Computed values

Calculations on Ta3Ru (Immm) with PET-MAD-S 1.6 (machine-learned potential) yield an E − E(P4/mmm) of 5.70 meV per atom. With HSE, we obtain for TaNbMo2 (Fm-3m) (remark: doubtful: it includes the strain energy of another functional's geometry) an E − E(P4/mmm) of -5.80 meV per atom. Calculations on Nb3Ru (Immm) with RPA@r2SCAN yield an E − E(P4/mmm) of 29.23 meV per atom. With GGA-PBEsol, we obtain for Sr2SSe (R3m) an E − E(P4/mmm) of 75.24 meV per atom. Calculations on MgZnO2 (R-3m) with r2SCAN0 (remark: doubtful: it includes the strain energy of another functional's geometry) yield an E − E(P4/mmm) of 0.68 meV per atom. With GGA-PBEsol, we obtain for BaSrTe2 (R-3m) an E − E(P4/mmm) of -15.47 meV per atom. Calculations on TaPt (Cmcm) with HSE12s (remark: doubtful: it includes the strain energy of another functional's geometry) yield an E − E(P4/mmm) of 69.78 meV per atom. Calculations on TiGa (Pnma) with LDA yield an E − E(P4/mmm) of 55.77 meV per atom. Calculations on PdAu2In (Fm-3m) with LDA (VWN) (remark: doubtful: it includes the strain energy of another functional's geometry) yield an E − E(P4/mmm) of 68.94 meV per atom. With PET-OMat-S (machine-learned potential), we obtain for NiAu3 (P63/mmc) an E − E(P4/mmm) of 41.84 meV per atom. Calculations on SrCaTe2 (R-3m) with mBEEF yield an E − E(P4/mmm) of -13.53 meV per atom. With rSCAN, we obtain for Mg3BN3 (P4/mmm) (started as Pmmm) an E − E(P4/mmm) of 0.00 meV per atom.